compound & case & method & remark & binding energy to the surface (negative if bound) [eV] \\
\hline
MeNH2 adsorbed on α-quartz SiO2(0001) with 9.7 geminal silanols per nm² & molecularly adsorbed at 0.70 per nm² & RPBE-D3//r2SCAN+rVV10 & the same calculation in r2SCAN+rVV10 missed its lab check & -0.64 \\